Computed values

crystal & system & functional & remark & quadrupole coupling C_Q of ¹⁷O [MHz] \\
\hline
low-density amorphous InGaZnO$_{4}$ (4.75 g/cm³) & O atom (bonded to 1 Ga and 3 Zn; 3.85 Å from the defect) at an O vacancy holding two H (charge +2; as one H on metal and a hydroxyl; the missing O was bonded to 2 In and 1 Ga; nearest metals Ga at 1.7 Å, In at 2.0 Å, In at 2.4 Å, Ga at 3.3 Å and Zn at 3.8 Å) & HSE06 on r2SCAN geometries & such values missed their lab check; a learned potential made the glass & -3.33 \\